DFT results

Task: estimate the PBEsol result for Mg4Zn3O7 (R3m).
Answer: computed direct band gap 2.293 eV

Q: What does rigid-ion Morse (force field) give for orthorhombic Zr$_3$GeO$_8$ (Cmmm)?
A: The modulus of rigidity (Hill average) is 126.6 GPa, the E$_{Hill}$ is 327.7 GPa, the ν$_{VRH}$ is 0.294, the v$_L$ (polycrystal) is 8.872 km/s, the polycrystalline transverse sound velocity is 4.791 km/s and the elastic Debye temperature θ$_D$ is 697.4 K.

Q: What does r2SCAN give for trigonal mercury zinc sulfide HgZn$_3$S$_4$ (P3m1) (biaxially strained by +0.75% in the (0001) plane)?
A: The hole conductivity effective mass (directional harmonic mean) is 0.465 mₑ.

Q: What does PET-OMat-S+D3(BJ) (machine-learned potential) give for trigonal Cd$_2$SSe (P3m1) (biaxially strained by +0.5% in the (0001) plane)?
A: The strain-induced change in total energy is 0.388 meV per atom and the mean biaxial stress (tension positive) is 0.444 GPa.

Task: estimate the GFN1-xTB (tight binding) result for Sn2PbSi5 (Pm) (+1.2% biaxial strain in the (001) plane).
Answer: strain-induced change in total energy 2.536 meV per atom and mean biaxial stress (tension positive) 1.323 GPa

Task: estimate the r2SCAN result for ferroelectric orthorhombic zirconium oxide (ε_[100] = -2.4%, uniaxial).
Answer: strain-induced change in total energy 6.711 meV per atom and uniaxial normal stress (compression negative) -7.715 GPa

Task: estimate the r2SCAN result for VMnZn (Ama2).
Answer: average volume per atom 12.7 Å3/atom

Task: estimate the PET-OMAD-S (machine-learned potential) result for orthorhombic In$_8$AsPSb$_6$ (Imm2) (ε_[100] = +1.5%, uniaxial).
Answer: strain-induced change in total energy 1.262 meV per atom and uniaxial normal stress (compression negative) 0.810 GPa

Q: What does PBEsol give for a two-dimensional structure of TaSe$_2$ (tantalum diselenide) (in-plane strain: -1%, biaxial)?
A: The electronic density of states near the Fermi level (within about 0.2 eV) is 0.803 states/eV per atom, the strain-induced change in total energy is 3.390 meV per atom and the mean normal membrane stress (tension positive) is -1.449 N/m.

Task: estimate the PBEsol result for cubic perovskite PbSnO3 (Pm-3m).
Answer: bulk elastic modulus 163 GPa

Task: estimate the PET-OMAD-S (machine-learned potential) result for tetragonal titanium zirconium carbide TiZrC$_2$ (P4/mmm).
Answer: formation energy from the elements -0.83 eV per atom

Q: What does PBEsol give for tetragonal barium strontium titanium oxide Ba$_2$SrTi$_3$O$_9$ (P4mm) (+2.4% biaxial strain in (001), no Poisson relaxation)?
A: The average electron effective mass is 0.61 mₑ.

Q: What does HSE06@PBE give for a two-dimensional structure of Al$_5$InTe$_3$Se$_3$?
A: The computed direct band gap is 2.475 eV.

Q: What does HSE06 give for a two-dimensional structure of InSbTe$_3$?
A: The computed direct band gap is 1.458 eV.

Q: What does SCAN give for Hf3GeO8 (Cmmm) (remark: doubtful)?
A: The hole conductivity effective mass (directional harmonic mean) is 0.828 mₑ.

Q: What does LDA give for trigonal silver copper bromide AgCuBr$_2$ (P3m1)?
A: The hole conductivity effective mass (directional harmonic mean) is 0.329 mₑ, the modulus of rigidity (Hill average) is 7.52 GPa, the E$_{Hill}$ is 21.51 GPa, the elastic modulus C$_{11}$ is 56.29 GPa and the elastic modulus C$_{12}$ is 42.53 GPa.

Q: What does PET-MAD-S 1.6 (machine-learned potential) give for trigonal gallium aluminum antimonide GaAl$_2$Sb$_3$ (P3m1)?
A: The average volume per atom is 29.3 Å3/atom.

Q: What does LAK give for monoclinic Ni$_2$GeSi (P2$_1$/m) (biaxially strained by +2.4% in the (001) plane)?
A: The electronic density of states near the Fermi level (within about 0.2 eV) is 0.249 states/eV per atom.

Task: estimate the PBE result for B2 cobalt aluminide (Pm$\bar{3}$m).
Answer: average volume per atom 11.6 Å3/atom

Experiment gives Pt2Si (I4/mmm) at ambient pressure a density of 16.268 g/cm³ (X-ray).
Q: What does PBEsol give for hexagonal Pt$_2$Si (diplatinum silicide) (P6$_3$/mmc) (pressure: 4 GPa)?
A: The cell parameter a is 4.081 angstrom, the c-axis lattice parameter is 5.957 angstrom, the mass per unit volume is 16.17 g/cm³, the avg. NN distance r$_{NN}$ is 2.500 angstrom, the shortest bond length from Pt to its first coordination sphere is 2.356 angstrom and the longest Pt–X distance (X = first-shell neighbor) is 2.979 angstrom.

Q: What does MACE-MPA-0 (machine-learned potential) give for LiAgClBr (P4/mmm) (+2.4% biaxial strain in the (100) plane)?
A: The lowest optical phonon frequency at Γ (imaginary shown as negative) is -182.8 cm-1.

Q: What does PET-OMAD-S (machine-learned potential) give for orthorhombic ZnHgSeTe (Pmm2) (remark: without LO-TO splitting)?
A: The top zone-centre optical mode is 186 cm-1.

Q: What does MACE-MPA-0 (machine-learned potential) give for rhombohedral tantalum hafnium carbide Ta$_5$Hf$_3$C$_8$ (R$\bar{3}$m)?
A: The bulk elastic modulus is 349 GPa.

Task: estimate the PBEsol+D3(BJ) result for trigonal magnesium zinc oxide MgZnO$_2$ (P3m1).
Answer: average volume per atom 11.7 Å3/atom